compound; space group; case; method; remark; result
YPt3P; I4mm, #107; (100) facet, 7.9 Å thick film; r2SCAN; -; vacuum work function 4.1 eV
TaNi6Cu5; P2/m, #10; -; HSE06; doubtful: it includes the strain energy of another functional's geometry; E_form 0.0 eV atom⁻¹
BaZnO2; Pnma, #62; (100) facet, 11.9 Å thick film; PBEsol; -; surface energy per unit area 1.0 J m⁻²
Cs2AuCuSe2; C2/m, #12; (010) facet, 10.8 Å thick film; HSE06; -; calculated band gap Eg 1.8 eV
Lu2Ge2O7; C2/m, #12; S_O defect (site 3 of 3), 1 of 21 replaced; PBEsol; -; substitutional energy 3.0 eV
BeZnCd8S4Te6; Pm, #6; -; HSE06; -; V/N 29 Å³/atom
AuAgF6; P312, #149; Cl_F defect, 1 of 18 replaced; r2SCAN+D3(BJ); -; "calculated width of the largest electronic gap close to EF 0.612 eV; calculated HOMO-LUMO gap 0.612 eV"
NiSi; Pmmn, #59; Co_Si defect, with 12.5% cobalt; HSE06; -; "DOS within ~0.4 eV of EF 0.168 states/eV per atom; spin polarization P close to the Fermi level 5.99 %; total spin moment per cell 1.859 μB; maximum local spin moment 1.788 μB"
Ti4CrPd3; P4/mmm, #123; neutral V_Pd defect (13-fold site), 32-atom host supercell, chemical potentials taken from the elemental phases; r2SCAN; -; energy of formation 2.3 eV
LaAlO3; C2/c, #15; (001) facet, 11.3 Å thick film; r2SCAN; -; "⟨dNN⟩ 1.872 Å; geometric slab thickness excluding atomic radii 10.16 Å; closest atom–atom distance 1.743 Å"
Hg2ZnO3; Cmc21, #36; (100) facet, 10.5 Å thick film; PBEsol; -; calculated band gap Eg 0.5 eV
SrAl2As2; P63/mmc; (11-20) surface, 4.0 Å film; PBEsol+D3(BJ); doubtful: it includes the strain energy of another functional's geometry; surface energy per unit area 0.9 J m⁻²
Ba2AgCu; R3m, #160; (11-20) facet, 4.6 Å thick film; HSE06; -; DOS within ~0.2 eV of EF 0.461 states/eV per atom
EuCu3Mn4O12; Im-3; Fe substituting for Mn, 1 in 8; PBEsol; not the ground state; "DOS within ~0.4 eV of EF 0.621 states/eV per atom; spin polarization P close to the Fermi level 47.09 %; total spin moment per cell 29.56 μB; maximum local spin moment 6.243 μB"
ZnInGaSe3Te; P1, #1; neutral Se_i defect, 35-atom host supercell; RS-DDH; -; "calculated width of the largest electronic gap close to EF 1.906 eV; calculated HOMO-LUMO gap 1.906 eV"
Ca3TlN; Pm-3m, #221; neutral Ca_Tl defect, 40-atom host supercell; PBEsol; doubtful; DOS within ~0.4 eV of EF 0.629 states/eV per atom
NbNi3; -; (001) surface slab, t ≈ 14 Å, outermost Nb atoms replaced with Ta; HSE06; -; vacuum work function 4.4 eV
ordered Zn0.5Cd0.5S; Pm, #6; -; r2SCAN; -; V/N 22 Å³/atom
TiSn3S6Te2; P3m1, #156; Cl_S defect (site 3 of 6), 1 of 24 replaced; OFR2; doubtful; DOS within ~0.4 eV of EF 0.352 states/eV per atom
In2Al5As5Sb2; Cm, #8; neutral V_Sb defect (site 2 of 2), 42-atom host supercell; TM; -; maximum local spin moment 0.071 μB
Cu3BiS4; Pmn21; Sn substituting for Bi, 1 in 4; r2SCAN; -; DOS within ~0.4 eV of EF 0.593 states/eV per atom
Ba2SnTe3; C2/c, #15; -; PBEsol; -; Debye temperature derived from elastic moduli 168.5 K
YHfCo4; F-43m, #216; Lu_Y defect, 1 of 4 replaced; PBEsol+DMFT; -; "largest long-lived d-shell local moment in the paramagnetic state 0.324 μB; maximum short-time (τ = 0) d-shell moment 1.498 μB"
natrochalcite-type NaH3Co2Mo2O10; -; Ga_Co defect, 1 of 4 replaced; PBEsol; -; calculated HOMO-LUMO gap 0.000 eV